Simulation summary

[DFT (r2SCAN)] B₄Mo₃ (#71): bulk modulus = 322 GPa
[AMSET (r2SCAN's bands fitted to HSE06's, with spin-orbit coupling)] ordered ZnSe₀.₇₅S₀.₂₅ (#121), temperature: 300, bands: hse06, carriers: electrons, doping: 19: Seebeck coefficient with 10¹⁹ electrons per cm³ at 300 K by AMSET = -104 μV/K, peak power factor with electrons at 300 K by AMSET = 5.7 μW/(cm K²), peak power factor with electrons at 300 K by AMSET along the best axis = 5.7 μW/(cm K²), ratio of the best axis's peak power factor with electrons at 300 K by AMSET to the worst axis's at that doping = 1.0, peak figure of merit with electrons at 300 K for an assumed lattice = 0.15
[r2SCANh] O₂₄Ti₇Zr₅ (#7): calculated band gap = 4.53 eV
[DFT-PBEsol] Tm₂Zn₁₇ (#166): phonon-limited resistivity at 300 K along the best direction = 16.18 μΩ cm, ratio of the highest to the lowest resistivity by direction = 1.15, phonon-limited resistivity at 77 K by Ziman's formula = 3.29 μΩ cm, rise of the phonon-limited resistivity with temperature at 300 K = 0.351 % per K, Drude lifetime of the electrons at 300 K = 14.1 fs, plasma energy in PBEsol = 4.42 eV
[r2SCAN's bands fitted to HSE06's (with spin-orbit coupling)] AgInTe₃Zn (#8): band gap of the bands used, in HSE06 with spin-orbit coupling = 0.82 eV
[optB86b-vdW] AsHgP (#156): density = 6.71 g/cm³, energy above competing phases = 59 meV/atom
[r2SCAN+rVV10] O₃PRb₂ (#12): calculated band gap = 4.55 eV
[DFT (r2SCAN)] BaCeN₂ (#194): lattice thermal conductivity in its best direction at 300 K by the Boltzmann equation in r2SCAN = 3.14 W/(m K)
[DFT (r2SCAN)] Hf2CoCuGe2 (P21/m): energy of formation = -0.59 eV/atom
[DFT (r2SCAN)] La₂Te (#166): volume = 38.8 Å³/atom
[r2SCAN+rVV10] monoclinic BaBiO₃ (#12), (1 1 1)-oriented surface: surface energy = 0.81 J/m2
[r2SCAN, with independent particles] HfTe (#129): film's extinction coefficient k at 365 nm = 1.81, film's refractive index n at 365 nm = 2.93
[AMSET without the carriers' screening of phonons (r2SCAN's bands fitted to HSE06's, with spin-orbit coupling)] wurtz-stannite Ag₂CdGeS₄, temperature: 600, bands: hse06, carriers: electrons, doping: 19: mobility of electrons at 600 K by AMSET = 80 cm²/(V s), mobility of electrons at 600 K by AMSET along the second-best axis = 80 cm²/(V s), share of polar phonons in the pure crystal's scattering of electrons at 600 K = 93 %, rate at which polar phonons scatter electrons in the pure crystal at 600 K = 95.2 per ps, mobility with 10¹⁹ electrons per cm³ at 600 K by AMSET = 63 cm²/(V s), conductivity with 10¹⁹ electrons per cm³ at 600 K by AMSET = 101 S/cm
[DFT (r2SCAN)] CoMo₅Ta₆ (#71): density = 13.80 g/cm³, energy above competing phases = 21 meV/atom, cohesive energy = 6.90 eV/atom, states at Fermi level = 0.54 per eV per atom
[phonons at Γ and the response to a field (r2SCAN+rVV10)] ordered Mg₀.₇₅Hg₀.₂₅Te (#121), temperature: 600, bands: hse06, carriers: holes, doping: 19: static permittivity, as AMSET was given it = 9.7, polar phonon's effective energy = 17 meV
[DFT (r2SCAN)] CrB-type YCo (Cmcm), (010) surface: work function = 3.08 eV